Simulation summary

crystal; symmetry; case; theory; calculated band gap [eV]
MgYNi2Si2; P-3m1; (11-20) surface, 6.0 Å film; HSE; 0.0